{"compound": "NiO", "space_group": "R-3m", "system": "+3% biaxial strain in the (0001) plane", "method": "PBEsol", "maximum local spin moment [μB]": 1.330, "energy difference ΔE with respect to the unstrained lattice [meV/atom]": 11.36, "mean biaxial stress (tension positive) [GPa]": 7.449, "experiment": "unstrained NiO (NaCl type, rhombohedrally distorted, R-3m): ordered moment = 1.8 μB (for Ni)"}